r²SCAN+U+rVV10 gives FeSbO$_{2}$Br [P2$_{1}$] an abs(m$_{spin}$) on Fe (SOC) of 3.43 μB.